Calculated properties

crystal, case, theory, remark, desorption energy of the volatile etch product [eV]
CuCl2(001), "reaction Cu(OiPr)* + Cl* → Cu vacancy + CuCl(OiPr)(g) at a top Cu atom (originally bonded to 4 Cl), 1.67 nm² cell", rev-vdW-DF2//r2SCAN+rVV10, not checked against measurements; a lower magnetic state may exist; its electronic state is in doubt, 2.64
ScF3(100) at its fivefold site, "reaction Sc(OiPr)3* → Sc vacancy + Sc(OiPr)3(g) at a top Sc atom (originally bonded to 5 F), cell area 1.62 nm²", ωB97M-V//r2SCAN+rVV10, not checked against measurements; a state may be metastable; includes a rearrangement of the surface; the vacancy's form may be peculiar to r2SCAN+rVV10, 5.65
SnF4(001), "reaction Sn(tfac)4* → Sn vacancy + Sn(tfac)4(g) (tfac = trifluoroacetylacetonate) at a top Sn atom (originally bonded to 6 F), 1.65 nm² cell", r2SCAN+rVV10, "not checked against measurements; a state is an ion pair, not a neutral adsorbed molecule; a state may be metastable", 3.79
fluorinated anatase TiO2(101) at an F density of 10.3 per nm², "reaction TiI2* + 2 F* → Ti vacancy + TiF2I2(g) at a top Ti atom (originally bonded to 4 O and 2 F), cell area 1.16 nm²", r2SCAN+rVV10, not checked against measurements; a state may be metastable, 3.34
α-PdCl2(110), "reaction Pd(OH)* + Cl* → Pd vacancy + PdCl(OH)(g) at a top Pd atom (originally bonded to 4 Cl), 1.55 nm² cell", r2SCAN+rVV10, not checked against measurements; another spin state is close in energy, 5.29
"fluorinated monoclinic ZrO2(-111), with 18.0 F per nm²", "reaction Zr(HCOO)* + 3 F* → Zr vacancy + ZrF3(HCOO)(g) at a top Zr atom (originally bonded to 6 F; already out on the surface, 6.4 Å from its lattice site), in a rebuilt form of the surface, 1.33 nm² cell", ωB97M-V//r2SCAN+rVV10, "not checked against measurements; includes a rearrangement of the surface; the surface has many rebuilt forms, and lower ones may exist; the surface is metastable, as it has a lower form", 3.23
LaCl3(10-10), "reaction La(N2H4)* + 3 Cl* → La vacancy + LaCl3(N2H4)(g) at a top La atom (originally bonded to 8 Cl), 1.96 nm² cell", HSE06-D3(BJ)//r2SCAN+rVV10, not checked against measurements, 5.05
sixfold-coordinated site on GaF3(01-12), "reaction Ga(NMe2)3* → Ga vacancy + Ga(NMe2)3(g) at a top Ga atom (originally bonded to 6 F), cell area 2.01 nm²", rev-vdW-DF2//r2SCAN+rVV10, not checked against measurements; a state may be metastable, 4.55
LaF3 (0001) surface, "reaction La(dmae)3* → La vacancy + La(dmae)3(g) (dmae = 2-dimethylaminoethoxide) at a top La atom (originally bonded to 9 F), cell area 1.33 nm²", rev-vdW-DF2//r2SCAN+rVV10, not checked against measurements; a state may be metastable; crowded by its periodic images, 5.70
α-AlF3(11-20) surface, "reaction Al(NMe2)3* → Al vacancy + Al(NMe2)3(g) at a top Al atom (originally bonded to 5 F), cell area 1.39 nm²", ωB97M-V//r2SCAN+rVV10, not checked against measurements; a state may be metastable, 3.46
β-ZrF4(100) carrying one extra ZrF4 formula unit, "reaction Zr(CH3CN)* + 4 F* → ZrF4(CH3CN)(g) at the added Zr atom (originally bonded to 6 F), cell area 1.54 nm²", rev-vdW-DF2//r2SCAN+rVV10, not checked against measurements, 2.04
BaF2 (111) surface, "reaction BaH2* → Ba vacancy + BaH2(g) at a top Ba atom (originally bonded to 7 F), cell area 1.48 nm²", r2SCAN+rVV10, not checked against measurements, 5.83